DFT-HSE06 predicts that the (Mg(Hf)–S(O)) defect complex in monoclinic hafnium oxide (space group P2_1/c, no. 14) (charge -1, spin 1/2, on the O site with 3 Hf at a mean 2.08 Å, about C1 symmetry, nucleus: O with 4 Hf at 2.14 to 2.23 Å, 2.9 Å from the atom with the most spin) (remark: this charge is never the stable one) has an isotropic ¹⁷O HFCC of -9.95 MHz, a ¹⁷O anisotropic hfi parameter (A∥ − a)/2 of -4.70 MHz, a ¹⁷O C_Q of -0.61 MHz, a quadrupolar asymmetry parameter η_Q of 0.37, a spin density integrated over the atom's Voronoi cell of 0.032 electrons and a s-orbital spin population in the atom's PAW sphere of 0.001 electrons.
DD-PBE0 on HSE06 geometries predicts that the point defect Pd(Al) in alpha-alumina (space group R-3c, no. 167) (charge -2, spin 1/2, about C1 symmetry, nucleus: O with 3 Al at 1.80 to 1.92 Å and 1 Pd at 2.30 Å, 2.3 Å from the atom with the most spin) has an isotropic ¹⁷O HFCC of -49.1 MHz, a ¹⁷O anisotropic hfi parameter (A∥ − a)/2 of -9.67 MHz and a spin density integrated over the atom's Voronoi cell of 0.057 electrons.
DD-PBE0 on HSE06 geometries predicts that the (Ge(Zr)–Ge(Zr)) defect complex in monoclinic zirconia (charge -1, spin 1/2, about C1 symmetry, nucleus: O with 3 Zr at 2.13 to 2.24 Å and 1 Ge at 2.41 Å, 2.41 Å from the atom with the most spin) (remark: this charge is never the stable one) has an isotropic ¹⁷O HFCC of -48.6 MHz, a ¹⁷O anisotropic hfi parameter (A∥ − a)/2 of -12.2 MHz, a ¹⁷O C_Q of -0.78 MHz and a spin density integrated over the atom's Voronoi cell of 0.086 electrons.
DD-PBE0 on HSE06 geometries gives the (Hf(Si)–Zr(Si)) defect complex in alpha-quartz silica (charge +1, spin 1/2, about C1 symmetry, nucleus: O with 1 Si at 1.62 Å and 1 Zr at 1.93 Å, 2.48 Å from the atom with the most spin) an isotropic ¹⁷O HFCC of -18.8 MHz, a ¹⁷O anisotropic hfi parameter (A∥ − a)/2 of -8.21 MHz, a ¹⁷O C_Q of -2.85 MHz and a spin density integrated over the atom's Voronoi cell of 0.042 electrons.
DFT-HSE06 gives the point defect Mg(Ge) in α-quartz germanium dioxide (space group P3_121, no. 152) (charge -1, spin 1/2, about C2 symmetry, nucleus: O with 2 Ge at 1.74 to 1.75 Å, 2.93 Å from the atom with the most spin, mean of 2 alike) an isotropic ¹⁷O HFCC of 1.06 MHz, a ¹⁷O anisotropic hfi parameter (A∥ − a)/2 of -3.42 MHz, a ¹⁷O C_Q of -7.73 MHz, a quadrupolar asymmetry parameter η_Q of 0.56, a spin density integrated over the atom's Voronoi cell of 0.017 electrons and a p-projected spin magnetization within the atom's PAW sphere of 0.017 electrons.
PBEsol on HSE06 geometries predicts that Mn on La's site in hexagonal La2O3 (space group P-3m1) (charge 0, spin 2, about C1 symmetry, nucleus: O with 1 Mn at 1.93 Å and 4 La at 2.72 to 2.89 Å, 1.93 Å from the atom with the most spin) has an isotropic ¹⁷O HFCC of -0.71 MHz, a ¹⁷O anisotropic hfi parameter (A∥ − a)/2 of 2.87 MHz, a ¹⁷O C_Q of -3.06 MHz and a spin density integrated over the atom's Voronoi cell of 0.070 electrons.
DD-PBE0 on HSE06 geometries predicts that the point defect Ag(Ga) in β-gallium oxide (charge +1, spin 1/2, on the Ga site with 6 O at a mean 2.00 Å, about C1 symmetry, nucleus: O with 2 Ga at 1.85 to 1.95 Å and 1 Ag at 2.15 Å, with the most spin) has an isotropic ¹⁷O HFCC of -67.2 MHz, a ¹⁷O anisotropic hfi parameter (A∥ − a)/2 of -58.0 MHz, a ¹⁷O C_Q of 7.05 MHz and a spin density integrated over the atom's Voronoi cell of 0.353 electrons.
r2SCAN on HSE06 geometries predicts that the (F(O)–Mg(Hf)) defect complex in HZO (HfZrO4) (space group Pc, no. 7) (polar orthorhombic phase, Hf and Zr in alternate (001) planes, charge 0, spin 1/2, on the O site with 1 Hf and 2 Zr at a mean 2.11 Å, about C1 symmetry, nucleus: O with 1 Hf at 2.00 Å, 1 Zr at 2.10 Å and 1 Mg at 2.16 Å, 2.63 Å from the atom with the most spin) (remark: this charge is never the stable one; in a test radical the isotropic part was over 25% off the all-electron value) has an isotropic ¹⁷O HFCC of -14.7 MHz and a ¹⁷O anisotropic hfi parameter (A∥ − a)/2 of -12.9 MHz.
DFT-HSE06 gives the (Na(Mg)–Ti(Mg)) defect complex in magnesium oxide (MgO) (charge 0, spin 1/2, about Cs symmetry, nucleus: O with 4 Mg at 2.02 to 2.15 Å, 1 Ti at 2.05 Å and 1 Na at 2.23 Å, 2.05 Å from the atom with the most spin) an isotropic ¹⁷O HFCC of 1.41 MHz, a ¹⁷O anisotropic hfi parameter (A∥ − a)/2 of -4.06 MHz, a ¹⁷O C_Q of -1.20 MHz, a quadrupolar asymmetry parameter η_Q of 0.77, a spin density integrated over the atom's Voronoi cell of 0.025 electrons and a p-projected spin magnetization within the atom's PAW sphere of 0.008 electrons.
PBEsol on HSE06 geometries gives the point defect Ti(Y) in cubic yttrium oxide (space group Ia-3, no. 206) (charge +2, spin 1/2, on the Y site with 6 O at a mean 2.28 Å, about C1 symmetry, nucleus: O with 3 Y at 2.25 to 2.36 Å, with the most spin) an isotropic ¹⁷O HFCC of -21.1 MHz, a ¹⁷O anisotropic hfi parameter (A∥ − a)/2 of -84.3 MHz, a ¹⁷O C_Q of -9.89 MHz and a spin density integrated over the atom's Voronoi cell of 0.577 electrons.